Simulation summary

We ran r²SCAN on LuTa₂VB₈ (P6/mmm, no. 191) and found that its density is 10.19 g/cm³, its cohesive energy is 7.00 eV/atom and its states at Fermi level is 0.22 per eV per atom.
We ran r²SCAN on ScPdB (F4̄3m, no. 216) and found that its density is 6.11 g/cm³, its energy above competing phases is 618 meV/atom, its cohesive energy is 5.05 eV/atom and its states at Fermi level is 1.27 per eV per atom.
We ran r²SCAN on Ta3AlC2 (P63/mmc) and found that its density is 12.43 g/cm³, its energy above competing phases is -15 meV/atom and its states at Fermi level is 0.07 per eV per atom. When Ta3AlC2 (P63/mmc) is measured, the density is 12.2 g/cm³ (theoretical density from lattice parameters).
We ran r²SCAN on KIrO₃ (Cmcm, no. 63) and found that its density is 7.17 g/cm³, its energy above competing phases is 23 meV/atom and its cohesive energy is 4.50 eV/atom. Measurements on KIrO3 (KSbO3 type, Pn-3) find a density of 6.5 g/cm³.